Calculated properties

[ωB97M-V/C-PCM//B3LYP-D4] the aqueous cleavage of the In-P bond of In(OH)2(H2O)-PH2 (a cluster model of InP) by HBr, 3 further explicit waters, etchant at 1 mol/L, its parts already together, a path on which the metal first binds the new group (remark: this method missed its lab check; in ωB97M-V/SMD it lies below a neighboring minimum, so is no barrier from that side; includes the metal's uptake of water; the metal may hold too few waters): free energy of the third transition state (In-P bond breaking) with respect to the isolated reactants at 25 °C = -53.1 kJ mol⁻¹
[r2SCAN-D4/SMD//B3LYP-D4] NH3-assisted hydrolysis of the Si–H bond of the silicon cluster model Si(SiH3)2(OH)-H in aqueous solution, 3 further explicit waters, etchant at 1 mol/L, associative path (remark: this method missed its lab check; in ωB97M-V/SMD it lies below a neighboring minimum, so is no barrier from that side): ΔG‡ for H transfer via TS3 measured from the separated reactants at 25 °C = 40.3 kJ mol⁻¹
[ωB97M-V/SMD//B3LYP-D4] HF attack on a Si(GeH3)(OH)2-GeH3 cluster representing SiGe with Si–Ge bond rupture in aqueous medium, 2 further explicit waters, etchant at 1 mol/L, associative path (remark: this method missed its lab check; in ωB97M-V/SMD it lies below a neighboring minimum, so is no barrier from that side): relative free energy of TS3 (2 H transfers, 25 °C, isolated reactants = 0) = 49.2 kJ mol⁻¹
[ωB97M-V/SMD//B3LYP-D4] aqueous cleavage of the Si-N bond of Si(OSi(OH)3)(OH)2-NHSiH3 (a cluster model of nitride with silica on it) by OH⁻ with N(CH3)4⁺, 3 further explicit waters, etchant at 1 mol/L, its parts already together, associative path (remark: this method missed its lab check; in ωB97M-V/SMD it lies below a neighboring minimum, so is no barrier from that side): free energy of the third transition state (Si-N bond breaking) with respect to the isolated reactants at 25 °C = -6.1 kJ mol⁻¹
[PBE0-D3(BJ)/SMD//B3LYP-D4] reaction of OH⁻ with the SiGe oxide model cluster Ge(OH)2F-OSiH3 in water that breaks the Ge–O bond, 3 further explicit waters, etchant at 1 mol/L, associative path (remark: this method missed its lab check; in ωB97M-V/SMD it lies below a neighboring minimum, so is no barrier from that side): relative free energy of TS3 (2 H transfers, 25 °C, isolated reactants = 0) = -1.7 kJ mol⁻¹
[ωB97M-V/C-PCM//B3LYP-D4] the aqueous cleavage of the Si-Si bond of SiF3-SiF3 (a cluster model of silicon) by OH⁻, 3 further explicit waters, etchant at 1 mol/L, associative path (remark: this method missed its lab check; the vibrations don't confirm a saddle): ΔG(isolated reactants → TS3) at 25 °C with the Si-O bond forming in TS3 = -93.1 kJ mol⁻¹
[PBE0-D3(BJ)/SMD//B3LYP-D4] the aqueous cleavage of the Si-C bond of SiH-CH2 at a corner of the cage Si4(CH2)6, whose other corners bear H (a cluster model of SiC) by acid hydrolysis with H3O⁺, 3 further explicit waters, etchant at 1 mol/L, dissociative path (remark: this method missed its lab check; no saddle was found, so a constrained structure stands in for it; in ωB97M-V/SMD it lies below a neighboring minimum, so is no barrier from that side; probably too high, as the hydronium must stay beside the bond): G(TS3) − ΣG(isolated reactants) for Si–O bond making with H transfer at 25 °C = 173.6 kJ mol⁻¹
[DLPNO-CCSD(T)/CBS//B3LYP-D4 plus ωB97M-V/SMD solvation] hydrated F⁻ cleaving the Si-Si bond of SiH3-SiH3, a cluster model of silicon, 1 further explicit water, etchant at 1 mol/L, associative path (remark: this method missed its lab check; no saddle was found, so a constrained structure stands in for it; with so few waters the separated reactants lie too high, so the etchant seems too reactive): ΔG(isolated reactants → TS3) at 25 °C with the Si-O bond forming in TS3 = 48.9 kJ mol⁻¹
[PBE0-D3(BJ)/SMD//B3LYP-D4] the aqueous cleavage of the Sn-O bond of SnF3-OSi(OH)3 (a cluster model of a silicate of Sn) by F⁻, 3 further explicit waters, etchant at 1 mol/L, a path on which the metal first binds the new group (remark: this method missed its lab check; no saddle was found, so a constrained structure stands in for it; includes the metal's uptake of water; the metal may hold too few waters; forms with a further bridge, which can be much lower, were left out): free energy of the third transition state (Sn-O bond breaking) with respect to the isolated reactants at 25 °C = -94.1 kJ mol⁻¹
[ωB97M-V/C-PCM//B3LYP-D4] wet-etch cleavage of the Hf–O bond of Hf(OH)3–OZr(OH)3 (doped/mixed HfO2 cluster model) by H2O2(aq), O–O preserved, 3 further explicit waters, etchant at 1 mol/L, a path on which the metal first binds the new group (remark: this method missed its lab check; in ωB97M-V/SMD it lies below a neighboring minimum, so is no barrier from that side; includes the metal's uptake of water; the metal may hold too few waters; forms with a further bridge, which can be much lower, were left out): ΔG‡ for H transfer via TS3 measured from the separated reactants at 25 °C = -159.8 kJ mol⁻¹
[r2SCAN-D4/SMD//B3LYP-D4] acetic acid-induced Ti–O scission in Ti(OH)3-OTi(OH)3 (a cluster mimicking TiO2) in aqueous medium, 3 further explicit waters, etchant at 1 mol/L, a path on which the metal first binds the new group (remark: this method missed its lab check; no saddle was found, so a constrained structure stands in for it; includes the metal's uptake of water; the metal may hold too few waters; forms with a further bridge, which can be much lower, were left out): free energy of the third transition state (Ti-O bond breaking) with respect to the isolated reactants at 25 °C = 16.6 kJ mol⁻¹
[r2SCAN-D4/SMD//B3LYP-D4] Si-Si scission by OH⁻(aq) (Si model cluster: SiF3-SiH(SiH3)2), 3 further explicit waters, etchant at 1 mol/L, associative path (remark: this method missed its lab check; in ωB97M-V/SMD it lies below a neighboring minimum, so is no barrier from that side): ΔG‡ for H transfer via TS3 measured from the separated reactants at 25 °C = -43.5 kJ mol⁻¹, ΔG‡ of TS4 (H transfer) measured from the separated reactants at 25 °C = -38.6 kJ mol⁻¹
[LC-ωPBE-D3(BJ)/SMD//B3LYP-D4] Hf-N bond breaking by aqueous H3PO4 etchant on surface-oxidized Hf nitride (surface cluster model Hf(OH)3-NHHf(OH)3), 3 further explicit waters, etchant at 1 mol/L, a path on which the metal first binds the new group (remark: this method missed its lab check; no saddle was found, so a constrained structure stands in for it; includes the metal's uptake of water; the metal may hold too few waters; forms with a further bridge, which can be much lower, were left out): free energy of the third transition state (Hf-N bond breaking) with respect to the isolated reactants at 25 °C = -172.3 kJ mol⁻¹
[LC-ωPBE-D3(BJ)/SMD//B3LYP-D4] HF attack on a WO2(OH)-OWO2OH cluster representing WO3 with W–O bond rupture in aqueous medium, 2 further explicit waters, etchant at 1 mol/L, a path on which the metal first binds the new group (remark: this method missed its lab check; no saddle was found, so a constrained structure stands in for it; includes the metal's uptake of water; the metal may hold too few waters; forms with a further bridge, which can be much lower, were left out): free energy of the third transition state (W-O bond breaking) with respect to the isolated reactants at 25 °C = 4.4 kJ mol⁻¹
[ωB97M-V/SMD//B3LYP-D4] Si(NHSiH3)2(NH2)-NHSiH3 + N(CH3)4⁺/OH⁻ reaction in water (Si–N cleavage, silicon nitride cluster model), 3 further explicit waters, etchant at 1 mol/L, its parts already together, associative path (remark: this method missed its lab check; in ωB97M-V/SMD it lies below a neighboring minimum, so is no barrier from that side): free energy of the third transition state (Si-N bond breaking) with respect to the isolated reactants at 25 °C = 38.1 kJ mol⁻¹
[PBE0-D3(BJ)/SMD//B3LYP-D4] breaking of the V-O bond in a cluster model of V2O5, VO(OH)2-OVO(OH)2, on reaction with HF2⁻ in the aqueous phase, 3 further explicit waters, etchant at 1 mol/L, a path on which the metal first binds the new group (remark: this method missed its lab check; in ωB97M-V/SMD it lies below a neighboring minimum, so is no barrier from that side; includes the metal's uptake of water; the metal may hold too few waters; forms with a further bridge, which can be much lower, were left out): ΔG‡ for H transfer via TS3 measured from the separated reactants at 25 °C = 3.1 kJ mol⁻¹
[ωB97M-V/C-PCM//B3LYP-D4] breaking of the Ge-O bond by HCl(aq) in germanium silicate modeled as the cluster GeF3-OSi(OH)3, 3 further explicit waters, etchant at 1 mol/L, its parts already together, associative path (remark: this method missed its lab check; in ωB97M-V/SMD it lies below a neighboring minimum, so is no barrier from that side): ΔG‡ for H transfer via TS3 measured from the separated reactants at 25 °C = -32.1 kJ mol⁻¹, ΔG‡ of TS4 (H transfer) measured from the separated reactants at 25 °C = -24.7 kJ mol⁻¹
[LC-ωPBE-D3(BJ)/SMD//B3LYP-D4] the aqueous cleavage of the Al-N bond of Al(OH)F(H2O)-NHAl(OH)2(H2O) (a cluster model of AlN) by HF2⁻, 3 further explicit waters, etchant at 1 mol/L, a path on which the metal first binds the new group (remark: this method missed its lab check; no saddle was found, so a constrained structure stands in for it; includes the metal's uptake of water; the metal may hold too few waters; forms with a further bridge, which can be much lower, were left out): free energy of the third transition state (Al-N bond breaking) with respect to the isolated reactants at 25 °C = -14.0 kJ mol⁻¹
[ωB97M-V/SMD//B3LYP-D4] the aqueous cleavage of the Si-N bond of Si(NHSiH3)(NH2)2-NHSiH3 (a cluster model of silicon nitride) by OH⁻ with N(CH3)4⁺, 3 further explicit waters, etchant at 1 mol/L, its parts already together, associative path (remark: this method missed its lab check; in ωB97M-V/SMD it lies below a neighboring minimum, so is no barrier from that side): free energy of the third transition state (Si-N bond breaking) with respect to the isolated reactants at 25 °C = 39.5 kJ mol⁻¹
[r2SCAN-D4/SMD//B3LYP-D4] breaking of the Nb-O bond in a cluster model of Nb2O5, NbO(OH)2-ONbO(OH)2, on reaction with HF2⁻ in the aqueous phase, 3 further explicit waters, etchant at 1 mol/L, a path on which the metal first binds the new group (remark: this method missed its lab check; no saddle was found, so a constrained structure stands in for it; includes the metal's uptake of water; the metal may hold too few waters; forms with a further bridge, which can be much lower, were left out): free energy of the third transition state (Nb-O bond breaking) with respect to the isolated reactants at 25 °C = -56.5 kJ mol⁻¹
[r2SCAN-D4/SMD//B3LYP-D4] aqueous oxidation of the Si-B bond of SiH2(OH)-BH3⁻ (a cluster model of boron-doped silicon) by H2SO5, 3 further explicit waters, etchant at 1 mol/L, its parts already together, multistep oxidation (remark: this method missed its lab check; in ωB97M-V/SMD it lies below a neighboring minimum, so is no barrier from that side): ΔG‡ for H transfer via TS3 measured from the separated reactants at 25 °C = -19.0 kJ mol⁻¹
[DLPNO-CCSD(T)/CBS//B3LYP-D4 plus ωB97M-V/SMD solvation] Si–Si bond-breaking reaction of NH4⁺/F⁻ with SiH(OH)2-SiH3, a cluster model for silicon, in water, 3 further explicit waters, etchant at 1 mol/L, its parts already together, associative path (remark: this method missed its lab check; in ωB97M-V/SMD it lies below a neighboring minimum, so is no barrier from that side): ΔG‡ for H transfer via TS3 measured from the separated reactants at 25 °C = 32.1 kJ mol⁻¹
[ωB97M-V/SMD//B3LYP-D4] H3PO4 attack on a Ga(OH)2(H2O)-PH2 cluster representing GaP with Ga–P bond rupture in aqueous medium, 1 further explicit water, etchant at 1 mol/L, a path on which the metal first binds the new group (remark: this method missed its lab check; in ωB97M-V/SMD it lies below a neighboring minimum, so is no barrier from that side; includes the metal's uptake of water; the metal may hold too few waters): free energy of the third transition state (Ga-P bond breaking) with respect to the isolated reactants at 25 °C = -30.0 kJ mol⁻¹
[PBE0-D3(BJ)/SMD//B3LYP-D4] breaking of the Ta-O bond in a cluster model of Ta2O5, TaO(OH)2-OTaO(OH)2, on reaction with HF2⁻ in the aqueous phase, no further explicit waters, etchant at 1 mol/L, a path on which the metal first binds the new group (remark: this method missed its lab check; no saddle was found, so a constrained structure stands in for it; includes the metal's uptake of water; the metal may hold too few waters; with so few waters the separated reactants lie too high, so the etchant seems too reactive; forms with a further bridge, which can be much lower, were left out): free energy of the third transition state (Ta-O bond breaking) with respect to the isolated reactants at 25 °C = -51.8 kJ mol⁻¹
[LC-ωPBE-D3(BJ)/SMD//B3LYP-D4] aqueous cleavage of the Ge-S bond of Ge(OH)3-SGeH3 (a cluster model of sulfur-passivated germanium) by HF, 3 further explicit waters, etchant at 1 mol/L, associative path (remark: this method missed its lab check; no saddle was found, so a constrained structure stands in for it): free energy of the third transition state (Ge-S bond breaking) with respect to the isolated reactants at 25 °C = 62.9 kJ mol⁻¹
[LC-ωPBE-D3(BJ)/SMD//B3LYP-D4] water attack on cluster-modeled SiGe (SiF3-Ge(GeH3)3) with Si-Ge bond rupture in aqueous solution, 3 further explicit waters, in pure water, associative path (remark: this method missed its lab check; in ωB97M-V/SMD it lies below a neighboring minimum, so is no barrier from that side): ΔG‡ for H transfer via TS3 measured from the separated reactants at 25 °C = 62.0 kJ mol⁻¹